Computed values

At the PBE level, CrVO3 [R32] (-2% biaxial strain in the (0001) plane) shows a calculated band gap of 0.00 eV.
At the WC level, InGa₂As₂Bi [#156] shows a formation energy of -0.08 eV/atom.
According to LDA+U, TiHfSr₂O₆ [#38] has an electron effective mass of 1.83 m_e.
At the MACE-MPA-0 (machine-learned potential) level, HgBeS₂ [#160] shows a bulk modulus of 62 GPa.